Simulation summary

* CrMoO4 (I41md): r²SCAN+U largest atomic magnetic moment 2.41 Bohr magnetons, FM stabilisation energy against the most favourable competing order 18 meV per magnetic atom
* AlIn6As7(01-12) surface (R3): r²SCAN+rVV10 γ_surf 0.84 J/m2
* Sc3SiB6 (Pmma): PBEsol B0 179 GPa
* Ti2Cu3LiO6(001) surface (C2/m): the study of adsorption in HSE06+D4 (starting from r²SCAN's structures) HSE06-D4 adsorption energy of CO -1.61 eV
* WGe(201) surface (P213): r2SCAN γ_surf 1.84 J/m2
* SrNd2Ga2O7 (P21/c), (001) surface: r2SCAN γ_surf 0.84 J/m2
* CoZnNa2O4 (P2/c): r2SCAN magnetization M 0.00 μB per atom
* In2CaO4 (P4122): r2SCAN energy above the lowest-energy combination of other phases 60 meV per atom
* SnAl7Cu24 (Fm-3m): r2SCAN V/N 12.3 Å³/atom
* KF (P63/mmc): r²SCAN+rVV10 mass per unit volume 2.62 g/cm3, energy above the lowest-energy combination of other phases 20 meV per atom, E_coh 3.85 eV per atom [experiment: KF (Fm-3m): density = 2.505 g/cm³, cohesive energy = 731 kJ/mol, or 3.79 eV per atom (heats of formation)]
* CoMn2As3(10-13) surface (P63/mmc): r2SCAN E_vac − EF 4.36 eV
* Bi2O2S (I4/mmm): r²SCAN+rVV10 magnetization M 0.00 μB per atom